Simulation summary

OFR2 run on VMoWSi3C6 (space group P3m1), 1 + 1 superlattice finished: mean density of states in a window of roughly ±0.4 eV centred on EF = 0.430 states/eV per atom
HSE03 run on ZnCdC2N4 (space group P-3m1), superlattice period 3 + 3 finished: median optical excitation energy = 8.109 eV